Simulation summary

With r2SCAN on r2SCAN+rVV10 geometries, we obtain for a surface O atom (bonded to 3 Zr, and to Hf of the adsorbate; 1.3 Å below the adsorbate-free surface's top heavy atom) beside the adsorbed product of the step O-H* + O-HfCl3* → (O)2HfCl2* + HCl (earlier: HfCl4 binds at O-H and loses Cl as HCl) on hydroxylated monoclinic ZrO2(-111), with 4.5 bridging OH per nm² (coverage 0.75 per nm²) (remark: the product may have lower forms) a net Bader charge of the oxygen atom in the ground state of -1.35 e and an atoms-in-molecules (AIM) charge on O with the core vacancy present and its charge counted of -0.83 e.
With r2SCAN on r2SCAN+rVV10 geometries, we obtain for an O atom (bonded to H and C, and to 2 La of the surface) of intact adsorbed HCOOH on hexagonal La2O3 with a bare (0001) surface (at a coverage of 0.83/nm²) (remark: at best metastable, as a reacted form is lower; a bond of the surface opens; a little less sure, as it converged slowly) an atoms-in-molecules (AIM) charge on O with the core vacancy present and its charge counted of -0.93 e and a Bader electrons gained by the adsorbate upon core-hole creation (overestimates the charge transfer) of 0.26.
Calculations on Ba on Hf's site next to a vacancy of O in monoclinic HfO2 [P21/c] (charge -2, on the O site with 3 Hf at 2.04 to 2.14 Å) with r2SCAN (remark: the vacancy's electrons may be shared out unevenly) yield a net Bader charge of one oxygen atom located 3.1 Å from the centre of the defect of -1.32 e, a net Bader charge of one oxygen atom located 3.3 Å from the centre of the defect of -1.38 e, an average Bader charge of 3 O atoms 3.4 Å from the defect center of -1.35 e, a net Bader charge of one oxygen atom located 3.7 Å from the centre of the defect of -1.31 e, a net Bader charge of one oxygen atom located 3.8 Å from the centre of the defect of -1.37 e and a net Bader charge of one oxygen atom located 5.0 Å from the centre of the defect of -1.29 e.
Calculations on a surface O atom (bonded to Si, and to Al of the adsorbate; 0.7 Å below the adsorbate-free surface's top heavy atom; one of 2 alike) beside the adsorbed product of the step O-H* + (O)2AlMe* → (O)3Al* + CH4 (earlier: AlMe3 monomer binds at O-H and loses Me as CH4, then the grafted group loses Me as CH4 to another O-H) on amorphous SiO2 surface with OH at an areal density of 4.1 nm⁻² (at a coverage of 0.69/nm²) with r2SCAN on r2SCAN+rVV10 geometries (remark: one small patch, and a learned potential made the glass; the surface is metastable, as it has a lower form; the product may have lower forms) yield a net Bader charge of the oxygen atom in the ground state of -1.61 e, an atoms-in-molecules (AIM) charge on O with the core vacancy present and its charge counted of -0.88 e and a peak-to-peak variation of the initial-state oxygen 1s shift among like atoms of 0.14 eV.
With r2SCAN on r2SCAN+rVV10 geometries, we obtain for a surface O atom (bonded to 2 Al, and to Si of the adsorbate; 1.9 Å below the adsorbate-free surface's top heavy atom) beside reacted SiHCl3 (split into Cl2HSi (on O) and Cl (on Al)) on amorphous Al2O3 with a surface fluorine density of 7.2 nm⁻² (at a coverage of 0.90/nm²) (remark: one small patch, and a learned potential made the glass; the surface is metastable, as it has a lower form; other products may be lower) a net Bader charge of the oxygen atom in the ground state of -1.65 e and an atoms-in-molecules (AIM) charge on O with the core vacancy present and its charge counted of -0.95 e.
Calculations on a Ga substitutional on Hf neighboring a Ta substitutional on Hf in ZrHfO4 [Pc] (polar orthorhombic phase, Hf and Zr in alternate (001) planes, charge -2, atom: O with 1 Ta at 1.90 Å, 2 Zr at 2.13 to 2.23 Å and 1 O at 2.43 Å, 1.9 Å from the defect) with r2SCAN yield a net Bader charge on O in the ground state of -1.26 e and a change in O Bader charge relative to the perfect crystal of 0.09 e.
With r2SCAN, we obtain for a Ca substitutional on Ga neighboring H at an interstitial site in beta-Ga2O3 (Ga site (6 × O, 1.94–2.07 Å), q = 0) a net Bader charge of one oxygen atom located 3.8 Å from the centre of the defect of -1.32 e.